ScCrIr6 in P4/mmm, on the lattice of TiCrIr6
functional: r2SCAN meta-GGA
density of states within about 0.2 eV of the Fermi level: 0.593 states/eV per atom

rhombohedral AlSb in R-3m, at a pressure of 4 GPa
functional: DFT-LDA
density of states within about 0.2 eV of the Fermi level: 0.489 states/eV per atom
mean Fermi velocity: 14.12 10⁵ m/s

hexagonal Co2Si in P-62m
functional: DFT (PBEsol)
density of states within about 0.2 eV of the Fermi level: 1.306 states/eV per atom
spin polarisation near the Fermi level: -39.88 %
largest spin moment on one atom: 0.602 μB

LuAg4 in I4/m
functional: r2SCAN+rVV10
density of states within about 0.2 eV of the Fermi level: 0.300 states/eV per atom

Hf2CrPt in P4/mmm
functional: r2SCAN+SOC
density of states within about 0.2 eV of the Fermi level: 0.676 states/eV per atom
largest spin moment on one atom: 1.256 μB
largest orbital moment on one atom, in size: 0.029 μB

monoclinic PdNiGe2 in P21/m
functional: DFT-LDA
density of states within about 0.2 eV of the Fermi level: 0.345 states/eV per atom

rhombohedral SbGaSeTe2 in R3m, at a pressure of 1 GPa
functional: vdW-DF-C09
density of states within about 0.2 eV of the Fermi level: 0.185 states/eV per atom

rhombohedral PdPbI6 in R-3m, +1.5% (0001) biaxial strain
functional: vdW-DF3-opt1
remark: doubtful: the average over energy may be far from the value at the Fermi level itself, and can even change the other way
density of states within about 0.2 eV of the Fermi level: 0.558 states/eV per atom

khatyrkite (Al2Cu), +2.4% (100) biaxial strain
functional: r2SCAN+D3(BJ)
density of states within about 0.2 eV of the Fermi level: 0.324 states/eV per atom
energy relative to the unstrained cell: 9.813 meV/atom
mean in-plane stress, positive in tension: 4.395 GPa

AuAg2InSn4 in P-3m1
functional: r2SCAN meta-GGA
density of states within about 0.2 eV of the Fermi level: 0.445 states/eV per atom

orthorhombic Ir3Fe3Cu2 in Cmmm
functional: OFR2
density of states within about 0.2 eV of the Fermi level: 0.876 states/eV per atom
spin polarisation near the Fermi level: 10.53 %
largest spin moment on one atom: 2.660 μB

cubic Nb3Rh in Pm-3n
functional: BLYP
density of states within about 0.2 eV of the Fermi level: 0.878 states/eV per atom

tetragonal CrMoO6 in P4/mmm
functional: LAK
density of states within about 0.2 eV of the Fermi level: 0.446 states/eV per atom

Hf3AlC in Cmcm
functional: r2SCAN meta-GGA
density of states within about 0.2 eV of the Fermi level: 0.488 states/eV per atom

cubic CaCu4In in F-43m, at a pressure of 6 GPa
functional: HSE06 hybrid DFT
density of states within about 0.2 eV of the Fermi level: 0.322 states/eV per atom

tetragonal LaCeNi2Bi2 in P-4m2
functional: v2-sregTM
density of states within about 0.2 eV of the Fermi level: 0.489 states/eV per atom
spin polarisation near the Fermi level: 66.96 %
largest spin moment on one atom: 0.816 μB

simple cubic Sb
functional: DFT (PBEsol)
density of states within about 0.2 eV of the Fermi level: 0.499 states/eV per atom
mean Fermi velocity: 15.82 10⁵ m/s

PtCuGaZn in F-43m
functional: r2SCAN meta-GGA
density of states within about 0.2 eV of the Fermi level: 0.264 states/eV per atom
mean Fermi velocity: 11.94 10⁵ m/s

tetragonal La2Ir3GaSi4 in P-4m2, at a pressure of 1.5 GPa
functional: r2SCAN meta-GGA
density of states within about 0.2 eV of the Fermi level: 0.582 states/eV per atom

rhombohedral MoCo3Si4 in R3, +3% (10-10) biaxial strain
functional: r2SCAN meta-GGA
remark: doubtful: the average over energy may be far from the value at the Fermi level itself, and can even change the other way
density of states within about 0.2 eV of the Fermi level: 0.698 states/eV per atom

orthorhombic MnRuZn4 in Immm
functional: HSE06 hybrid DFT
remark: not the ground state
density of states within about 0.2 eV of the Fermi level: 0.226 states/eV per atom
spin polarisation near the Fermi level: -10.76 %
largest spin moment on one atom: 4.346 μB

tetragonal Ti4NbMo5 in P4/mmm
functional: TPSS
density of states within about 0.2 eV of the Fermi level: 1.504 states/eV per atom

Ca2TaPbO6 in R3
functional: r2SCAN meta-GGA
remark: doubtful: the average over energy may be far from the value at the Fermi level itself, and can even change the other way
density of states within about 0.2 eV of the Fermi level: 0.353 states/eV per atom

Sc4CoCu3 in P4/mmm, -1.2% biaxial strain in the (001) plane
functional: DFT-LDA
density of states within about 0.2 eV of the Fermi level: 0.787 states/eV per atom
mean in-plane stress, positive in tension: -1.596 GPa